Calculated properties

1. Y2CoPt3Al4 [P-4m2]: DFT (r2SCAN) net magnetic moment 0.0 μB/atom
2. Sc2Mn2Fe15 [R-3m, #166]: DFT (r2SCAN) mean Bader charge (Sc) 1.59 e, mean Bader charge (Mn) 0.32 e, mean Bader charge (Fe) -0.25 e
3. YSc3 [P6_3/mmc, #194]: DFT (r2SCAN) formation energy 0.0 eV/atom
4. CuSb [Cmcm, #63]: DFT (r2SCAN) formation energy 0.1 eV/atom
5. La2Pt3Al4Si [P-4m2]: DFT (r2SCAN) plasma frequency 3.93 eV, rms Fermi velocity 4.75 ×10⁵ m/s, resistivity times mean free path 16.5 ×10⁻¹⁶ Ω m², lowest plasma frequency 1.90 eV, highest plasma frequency 4.62 eV, resistivity times mean free path along best axis 12.2 ×10⁻¹⁶ Ω m²
6. CsRuV2O8 [C2/m, #12]: r2SCAN shifted to the HSE06 gap computed onset above band gap 0.00 eV, onset of direct absorption at 10 per μm 2.55 eV, direct absorption at 589 nm 0.00 per μm, efficiency of an ideal solar cell 0.5 μm thick by direct absorption 17.2 %
7. BaYAgSeS2 [Cmcm, #63]: r2SCAN+rVV10 nearest neighbours (Ag–S) 2.50 Å, nearest neighbours (Ag–Se) 2.62 Å, nearest neighbours (Y–S) 2.81 Å, nearest neighbours (Ba–Se) 3.18 Å
8. ZrI2Br [Cmcm]: r2SCAN+rVV10 quadrupole coupling size (I) 281 MHz, highest NQR line (I) 75.3 MHz, field gradient Vzz (Br) -9.74 ×10²¹ V/m², field gradient's asymmetry (Br) 0.67, quadrupole coupling size (Br) 72.7 MHz, highest NQR line (Br) 39.0 MHz